AsSbSeTe2 (space group Imm2) by DFT-PBE → density 6.278 g/cm3, avg. NN distance r_NN 2.942 Å, unit cell dimension a 4.255 Å, unit cell dimension b 6.046 Å, c lattice constant 21.83 Å, mean bond length between the As site and its 6 nearest neighbours 2.999 Å
Nb2BiKO6 (space group Pmm2) by DFT-PBE → density 6.424 g/cm3, avg. NN distance r_NN 2.141 Å, unit cell dimension a 4.094 Å, unit cell dimension b 8.313 Å, c lattice constant 4.025 Å, mean bond length between the Nb site and its 6 nearest neighbours 2.049 Å
Pb2SnTiO6 (space group P4mm) by DFT-PBEsol → density 8.540 g/cm3, avg. NN distance r_NN 2.047 Å, unit cell dimension a 5.615 Å, c lattice constant 4.175 Å, minimum pair distance r_min around Pb sites 2.536 Å
Bi3GaSc2 (space group P-6m2) by DFT-PBE → density 7.540 g/cm3, avg. NN distance r_NN 2.996 Å, unit cell dimension a 4.662 Å, c lattice constant 9.204 Å, mean bond length between the Ga site and its 8 nearest neighbours 3.086 Å